{"formula": "amorphous TeO2", "case": "reaction Te-O + H2O → Te-OH + H-O of one molecule with one Te-O bond, at one 1.88 Å bond picked for a low product, with the attacked Te bonded to 3 O, and the leaving O to 2 Te at an angle of 129° to the bond, before the molecule comes", "xc": "r2SCAN+rVV10", "remark": "a learned potential made the glass", "Bader charge of the attacked Te [e]": 2.35, "Bader charge of the leaving O [e]": -1.15}